With r2SCAN+SOC, we obtain for tetragonal intermetallic AuZn2Al [I-4m2, tetragonal] a mean density of states in a window of roughly ±0.2 eV centred on E_F of 0.341 states/eV per atom and an avg. Fermi velocity v_F of 9.871 10⁵ m/s.